AlTi$_{4}$N$_{5}$ (R$\bar{3}$m) by r2SCAN -> E$_{form}$ -1.82 eV/atom
BiZn2BF4 (I-4) by HSE06 -> E$_{form}$ -1.95 eV/atom
V$_{2}$CrMnSi (P2$_{1}$2$_{1}$2$_{1}$) by r2SCAN -> E$_{form}$ -0.20 eV/atom
KHI2 (Immm) by r²SCANh -> E$_{form}$ -0.83 eV/atom
CsCl3 (R-3m) by HSE06+D3 -> E$_{form}$ -1.25 eV/atom
SiC (Pbam) by r2SCAN -> E$_{form}$ -0.24 eV/atom [measured: SiC (cubic, F-43m): formation enthalpy -65 kJ/mol]
Pb9Mn3O16 (P-4n2) by r²SCAN+U -> E$_{form}$ -1.48 eV/atom
MgBe2O3 (R3m) by HSE06 -> E$_{form}$ -2.65 eV/atom
LiInSn2 (P4/mmm) by r2SCAN -> E$_{form}$ -0.11 eV/atom
Sr$_{2}$BiCoTi$_{2}$O$_{9}$ (P3c1) by r²SCAN+rVV10 -> E$_{form}$ -2.76 eV/atom
SrBe$_{4}$ZrO$_{7}$ (P6$_{3}$mc) by r2SCAN -> E$_{form}$ -3.20 eV/atom
Ba$_{2}$AgO$_{4}$ (I4/mmm) by r²SCANh -> E$_{form}$ -1.71 eV/atom